* FeHfNbSi<sub>2</sub> [C2/m]: DFT-r2SCAN C<sub>46</sub> 4.0 GPa
* C10H14Cu2I2N4Se2 [P21/c]: r²SCAN+rVV10 C<sub>11</sub> 32.2 GPa, C<sub>12</sub> 14.0 GPa, C<sub>13</sub> 13.6 GPa, C<sub>22</sub> 29.3 GPa, C<sub>23</sub> 9.8 GPa, C<sub>33</sub> 36.8 GPa